amorphous SiO2/amorphous InGaZnO4 heterostructure, added C atom (bonded to 3 O at 1.26 to 1.29 Å; 2.9 Å into the amorphous InGaZnO4 from the interface) at C on O's site with added H (charge +7; 4.5 Å into the amorphous InGaZnO4 from the interface) in a stack by HSE (remark: one small model of the interface; includes a wider rearrangement of the stack; an unsure alignment; atoms move off their sites) => ground-state IAO charge of C 0.76 e
zirconium [P63/mmc, No. 194], chromium diffusing by the vacancy mechanism, substituting for Zr, as a complex with a vacant Zr site by optB86b-vdW on r2SCAN geometries (remark: the same calculation in r2SCAN missed its lab check on differences between solutes) => Ea for diffusion, equilibrium cv 2.93 eV, activation energy of diffusion at a fixed vacancy concentration 0.77 eV
α-Al2O3(0001), hydroxylated, 15.3 bridging OH groups/nm², reaction O-AlMe(OiPr)* + H2O2 → O-Al(OMe)(OiPr)* + H2O (oxidant's insertion; following O-H* + AlMe2(OiPr) → O-AlMe(OiPr)* + CH4; the grafted Al is bonded to one O and one OH of the surface), A = 1.37 nm² per surface cell by r2SCAN+rVV10 => lower bound on the TS imaginary frequency 265 1/cm
Ag(111) (clean surface), ordered monolayer of the alkyne C6H10 (R-C≡CH → RCC* + ½ H2, R = butyl), 4.63 × 10¹⁴ molecules/cm², 1 per cell by rev-vdW-DF2 (remark: this kind of calculation missed its lab check; such tilts were far too large) => tilt angle of the tails relative to the surface normal 44 degrees
amorphous In-Ga-Zn oxide (In:Ga:Zn = 5:1:6), Zn atom (bonded to 3 O at 1.82 to 2.06 Å), defect-free, quenched sample 5 by r2SCAN with semicore states (remark: such values missed their lab check; a learned potential made the glass; the sign means little, as η is near 1) => electric quadrupole interaction constant C_Q(⁶⁷Zn) 54.0 MHz
trimethylchlorosilane adsorbed on clean GaSb(110), molecularly adsorbed at 0.63 per nm² by r2SCAN+rVV10 => surface deformation energy 0.04 eV, deformation energy of the adsorbate 0.04 eV, interaction energy of adsorbate and substrate frozen in their adsorbed geometries -0.64 eV, ΔEc,nl on adsorption (nonlocal dispersion term) -0.31 eV
β-gallium(III) oxide, defect pair of sulfur substituting for oxygen and an oxygen monovacancy, on O bonded to 3 Ga at 1.91 Å on average and O bonded to 3 Ga at 1.91 Å on average, magnetization 0 μB per cell at charge +2 and 1 μB per cell at charge +1, not the lowest-energy form at charge +2 by DD-r2SCAN (remark: one charge is never the lowest (negative U); one vibration describes it poorly; the host also self-traps holes; such values missed their lab check) => PL FWHM (0 K, hole capture, initial charge +1) 0.48 eV
RuSi [Pm-3m], Ar trapped at a vacancy of Ru, Ar next to 8 Si and 6 Ru by r²SCAN (remark: rough, from a coarse k-mesh) => V_rel 15.1 Å^3
hydroxylated m-HfO2(001) with 7.6 bridging OH per nm², reaction O-H* + O-Ta(NMe2)4* → (O)2Ta(NMe2)3* + HNMe2 (later ligand exchange; following O-H* + Ta(NMe2)5 → O-Ta(NMe2)4* + HNMe2; the grafted Ta is bonded to two O and one OH of the surface), in-plane supercell area of 1.06 nm² by HSE06-D3(BJ)//r2SCAN+rVV10 (remark: r2SCAN+rVV10 missed its lab check on barriers; a higher saddle may lie on the way) => activation energy 0.13 eV, reverse activation energy relative to the adsorbed products 1.15 eV
Mn/Al(100), single adatom at a close-packed step by GGA-PBEsol (remark: the same calculation in r2SCAN+rVV10 missed its lab check on barriers; the adatom is metastable, as it's lower once it enters or rearranges the surface) => Ed on the upper terrace (hop mechanism) 0.939 eV, Ed for hopping along the lower side of the step edge 0.445 eV, step-edge crossing barrier for a downward hop, referenced to the adatom at the upper edge 1.287 eV, ESB for a descending hop (descent transition state relative to terrace transition state) 0.276 eV, step-down diffusion barrier via atomic exchange, relative to the upper-edge site 0.108 eV, excess energy of the exchange-descent transition state over the terrace-diffusion transition state -0.903 eV
single Cr adatom on monolayer WSe2 by r2SCAN+rVV10 (remark: this method missed its lab check on metal adatoms) => atomic adsorption energy with respect to the isolated atom (negative means binding) -0.885 eV
aluminum nitride, defect pair of calcium substituting for aluminum and hafnium substituting for aluminum, charge -1, spin 1/2, about C1 symmetry, nucleus: Hf with 5 N at 2.01 to 2.89 Å, part of the defect and with the most spin by HSE => net unpaired spin inside the atomic Voronoi polyhedron 0.311 electrons, s-projected spin magnetization within the atom's PAW sphere 0.004 electrons, integrated p spin density inside the atomic PAW sphere 0.012 electrons, d-orbital spin population in the atom's PAW sphere 0.174 electrons
alpha-quartz silicon dioxide [P3221, No. 154], defect pair of boron substituting for silicon and the copper interstitial, μ_tot(q = 0) = 0 μB, μ_tot(q = -1) = 1 μB by DD-r2SCAN (remark: one charge is never the lowest (negative U); from an extrapolated curve; such values missed their lab check) => E(q = -1, Req of q = 0) − E(q = -1, Req of q = -1) 2.41 eV, Huang–Rhys factor S for relaxation in charge state -1 from the geometry of charge state 0 65
perovskite BaZrO3 with 1 Y for Zr and 1 F for O in 8 formula units, lowest arrangement found, stress-free, space group Cm, pseudocubic axes a ≤ b ≤ c by r2SCAN+rVV10 (remark: not checked against measurements; the cell is polar, so this may be a frozen ferroelectric's response; includes local shifts around the defects) => P_ionic from formal oxidation states 1.0 μC/cm2
amorphous In-Ga-O with In:Ga = 2:1, In atom (bonded to 6 O; 3.48 Å from the defect) at interstitial H (charge -1; as a hydroxyl; nearest metals Ga at 2.5 Å, In at 2.6 Å, In at 2.7 Å, Ga at 2.8 Å and In at 3.5 Å) by HSE06 on r2SCAN geometries (remark: such values missed their lab check, which had only other elements; a learned potential made the glass; it may ionize in a larger cell; metals trap two of the electrons, and in HSE06 such forms are almost never as stable as charge +1; the sign means little, as η is near 1) => nuclear quadrupole interaction constant C_Q(¹¹⁵In) 168 MHz
gallium(III) phosphide, defect pair of cadmium substituting for gallium and cadmium substituting for gallium, charge -1, spin 1/2, about C2v symmetry, nucleus: P with 2 Ga at 2.30 Å and 2 Cd at 2.52 Å, with the most spin by r2SCAN on HSE06 geometries => net unpaired spin inside the atomic Voronoi polyhedron 0.286 electrons
third transition state in the aqueous cleavage of the Si-Si bond of Si(OH)3-Si(SiH3)(GeH3)2 (a cluster model of SiGe) by water, 3 further explicit waters, in pure water, associative path; at this point: H transfer by B3LYP-D4/C-PCM => Si–Si(leaving group) distance 4.575 Å, magnitude of the imaginary wavenumber 832 1/cm
bare Cu(111), Al atom (bonded to C, and to 3 Cu of the surface) of intact adsorbed AlMe, coverage 1.14 per nm² by PBEsol ΔSCF on r2SCAN+rVV10 geometries (remark: not checked against measurements) => core-level Al 2p3/2 binding-energy shift (relative to Al bonded to C in gaseous AlMe, after adding the adsorbate-free surface's work function) -3.15 eV
amorphous In-Zn oxide (In:Zn = 1:5), O atom (bonded to 4 Zn; 3.80 Å from the defect) at an O vacancy holding one H (charge -1; as H on metal; the missing O was bonded to 2 In and 1 Zn; nearest metals In at 1.7 Å, Zn at 1.8 Å, In at 2.6 Å, Zn at 2.8 Å and In at 3.0 Å) by r²SCAN (remark: such values missed their lab check; a learned potential made the glass; it may ionize in a larger cell; metals trap two of the electrons, and in HSE06 such forms are almost never as stable as charge +1) => ¹⁷O C_Q 0.97 MHz, EFG asymmetry parameter η 0.50
bare (0001) β-Si3N4, surface Si atom (bonded to 3 N, and to C of the adsorbate; 0.2 Å below the adsorbate-free surface's top heavy atom) beside intact adsorbed GaEt3, adsorbed at a surface density of 0.67 × 10¹⁴ per cm² by PBEsol ΔSCF on r2SCAN+rVV10 geometries (remark: its lab check passed, but had no case like this; the surface is metastable, as it has a lower form; partly dissociated, with a bond stretched by over 18%; at best metastable, as a reacted form is lower) => Si 2p3/2 binding energy (referenced to the vacuum level of the adsorbate-free surface, calibrated to one measured line) 106.09 eV, XPS chemical shift of Si 2p3/2 from the substrate component -0.64 eV
TiN/o-Hf0.5Zr0.5O2/TiN stack in short circuit ((001)-oriented Pca2_1 film, Ti-terminated (111) electrodes), 8 cation planes thick, ordered alloy, rock-salt TiN strained to fit the film, abrupt single-domain model, polarization counted from cubic fluorite, with 1/2 O removed and 1/2 F added for each outermost cation at its top interface, polarized away from the top interface by TASK on r2SCAN+rVV10 geometries (remark: not checked against measurements; the film became distorted at an interface) => electric field in the film perpendicular to the interfaces (positive in the polarisation direction) -3.5 MV/cm
hydrogenated amorphous silicon carbide (a-SiC:H, 42 at.% H, Si40C44H60 cell), reaction Si-H + H2S → Si-SH + H2 of one molecule with one Si-H bond, attack at Si bearing 1 H and 3 C, leaving H attached to 1 Si, at one 1.49 Å bond selected for a low-energy TS by r2SCAN on r2SCAN+rVV10 geometries (remark: barely checked against measurements; the glass is a bond-switching model; probably about 0.2 eV too low, to judge by coupled cluster on molecules) => TS energy (relative to the isolated molecule and bare glass) 1.82 eV, energy barrier relative to the most stable pre-reaction complex at the bond 1.50 eV
Ge(100)-(2×1), with one H on each dimer atom, band of the C-H stretch of CH3 bonded to N (the higher in wavenumber of 2 such; one mode per cell) at the reacting site after the step Ge-H* + Hf(NEtMe)4 → Ge-NEtMe* + HfH(NEtMe)3, 1.3 nm² cell by GGA-PBEsol (remark: the product may have lower forms) => mean length of the bonds involved in the stretch 1.107 Å
amorphous In-Ga-Zn oxide (In:Ga:Zn = 5:1:3), In atom (bonded to 6 O; 3.98 Å from the defect) at interstitial H (charge -1; as H on metal; nearest metals Zn at 1.7 Å, In at 1.9 Å, In at 2.7 Å, In at 3.3 Å and Ga at 3.3 Å) by HSE06 on r2SCAN geometries (remark: such values missed their lab check, which had only other elements; a learned potential made the glass; usually not the lowest form at this charge) => nuclear quadrupole interaction constant C_Q(¹¹⁵In) 98 MHz